Calculated properties

At the mBEEF level, CsGeBiCl6 [P312] shows a calculated band-gap energy of 3.5 eV.

According to DD-r2SCANH, AlB4N5 [I-4, #82] (+3% uniaxial strain along [001]) has a calculated band-gap energy of 5.8 eV.

According to r2SCAN+D3(BJ)-ATM, C6H6O4 [P21, #4] (at 2 GPa) has a calculated band-gap energy of 3.5 eV.

According to hybrid DFT (HSE06), BaSb [P-62m, #189] has a calculated band-gap energy of 0.7 eV.

At the hybrid DFT (HSE06) level, CaPt2Au4 [I4/mmm] (+1.2% uniaxial strain along [110]) shows a calculated band-gap energy of 0.0 eV.

At the GW (G0W0@r2SCAN) level, C10H5Cl2NO2 [P-1, #2] (at 2 GPa) shows a calculated band-gap energy of 4.8 eV.

At the DD-RSH-CAM level, C8H16N2O8S2 [P-1, #2] (at 6 GPa) shows a calculated band-gap energy of 6.2 eV.

According to HISS, LaFe [Cmcm] (on the lattice of LaPd) has a calculated band-gap energy of 0.0 eV.

At the DFT-PBEsol level, RbMg2Zn2Bi3 [R-3m] shows a calculated band-gap energy of 0.0 eV.

At the HSE06+D3 level, Sn2HfSSe5 [P3m1, #156] (+1.5% uniaxial strain along [1-100], other dimensions held) shows a calculated band-gap energy of 1.3 eV.

According to LAK, FeAgCo4 [Pmm2, #25] has a calculated band-gap energy of 0.0 eV.

According to rVV10, Sn3CdO4 [I4mm, #107] has a calculated band-gap energy of 0.7 eV.

According to HSE06@PBE, SnGeO4 [Cmmm] has a calculated band-gap energy of 2.9 eV.

At the CAM-B3LYP level, Ag2RaSiS4 [I222, #23] shows a calculated band-gap energy of 4.8 eV.

According to DFT (r2SCAN), MoTi3Si4 [Pm, #6] (-3% biaxial strain in the (001) plane) has a calculated band-gap energy of 0.0 eV.

According to WC, Li2HCl [R-3m, #166] (+2% biaxial strain in the (0001) plane) has a calculated band-gap energy of 3.9 eV.

At the DFT (r2SCAN) level, Hf4CAs [I41md, #109] shows a calculated band-gap energy of 0.0 eV.

According to HSE12, CaCuZnGe2 [I-4m2] has a calculated band-gap energy of 0.0 eV.

At the DFT-PBEsol level, CrZn [P4/mmm] (remark: not the ground state; doubtful) shows a calculated band-gap energy of 0.0 eV.

At the hybrid DFT (HSE06) level, Ta2MoSe3Te3 [P3m1, #156] shows a calculated band-gap energy of 0.0 eV.

According to GAM, Al2ZnIr2MnZr2 [Fmm2, #42] has a calculated band-gap energy of 0.0 eV.

According to evGW0@r2SCAN, X2-scandium oxyorthosilicate has a calculated band-gap energy of 7.6 eV.

According to DFT (r2SCAN), Al3Pt2 [P-3m1, #164] (+1.5% shear strain between [0001] and [1-100]) has a calculated band-gap energy of 0.0 eV.

According to TPSSh, MnSc2TeO8 [Cmmm, #65] (spins alternating (010) planes) has a calculated band-gap energy of 1.9 eV.

According to hybrid DFT (HSE06), Sb7O5F11 [C2, #5] has a calculated band-gap energy of 4.8 eV.

At the hybrid DFT (HSE06) level, MnFe6Ge [P-6m2] (+2.4% uniaxial strain along [11-20]) shows a calculated band-gap energy of 0.0 eV.

At the HSE12s level, NiAgSn2 [P21/m] shows a calculated band-gap energy of 0.0 eV.

In the lab, Sb (amorphous) at ambient pressure shows a band gap of 0.1 eV. At the r2SCAN+SOC level, Sb [Im-3m] (at 1 GPa) shows a calculated band-gap energy of 0.0 eV.

According to vdW-DF2, SrPd3B [Imma] has a calculated band-gap energy of 0.0 eV.

According to hybrid DFT (HSE06), Y4CaSrO8 [Amm2, #38] has a calculated band-gap energy of 4.7 eV.

At the rVV10 level, C11H8BrN3O [P-1, #2] (at 2 GPa) shows a calculated band-gap energy of 1.9 eV.

At the hybrid DFT (HSE06) level, MgSc2O4 [Cmce] (on the lattice of MgLu2O4) shows a calculated band-gap energy of 4.9 eV.